{"compound": "V_O defect in the interface region of a-Hf0.5Zr0.5O2 on a-SiO2", "system": "2.7 Å from interface 1 in a-Hf0.5Zr0.5O2, coordinated by 2 Hf and 1 Zr", "method": "r²SCAN", "remark": "one site in one model; a metastable level in HSE06; the glass itself may hold the carrier; includes a wider rearrangement of the stack; not converged with the cell's size; a lower structure may be missing; the same calculation in HSE06 missed its lab check", "+2/+1 CTL referenced to the VBM of amorphous Hf0.5Zr0.5O2 [eV]": 3.93}